With DFT-r2SCAN, we obtain for BeMnS₂ (space group No. 160) a ΔEf of -1.09 eV per atom. Calculations on Na2CoAlO4 (space group P2/m) with DFT-r2SCAN yield a ΔEf of -2.19 eV per atom. Calculations on AlCrO4F (space group P4/n) with r2SCAN+rVV10 yield a ΔEf of -2.52 eV per atom. Calculations on IrZn₂Sb (space group No. 102) with r2SCAN+rVV10 yield a ΔEf of -0.09 eV per atom. Calculations on Hf6Ge (space group Iba2) with DFT-r2SCAN yield a ΔEf of -0.25 eV per atom. Calculations on SrScRhS₄ (space group No. 160) with DFT-r2SCAN yield a ΔEf of -1.53 eV per atom. Calculations on KSbTe₂ (space group No. 166) with r2SCAN+rVV10 yield a ΔEf of -0.61 eV per atom. Calculations on PdAgGa₂ (space group No. 216) with DFT-r2SCAN yield a ΔEf of -0.12 eV per atom. With vdW-DF-cx, we obtain for Tl2Sb2TeSe2S (space group P-1) a ΔEf of -0.25 eV per atom. With DFT-r2SCAN, we obtain for perovskite lanthanum indate a ΔEf of -2.80 eV per atom. With r2SCAN+U, we obtain for FeScTaO₅ (space group No. 36) a ΔEf of -3.01 eV per atom. With r2SCAN+rVV10, we obtain for Si₃As₂S₃ (space group No. 14) a ΔEf of -0.44 eV per atom. With DFT-r2SCAN, we obtain for Zr₃Ti₂Mn₃ (space group No. 160) a ΔEf of -0.07 eV per atom. Calculations on BaZnTi2N4 (space group P213) with DFT-r2SCAN yield a ΔEf of -1.27 eV per atom. Calculations on In₂SiSe₅ (space group No. 7) with r2SCAN+rVV10 yield a ΔEf of -0.60 eV per atom. With r2SCAN+rVV10, we obtain for NbNi₂As₃ (space group No. 187) a ΔEf of -0.48 eV per atom.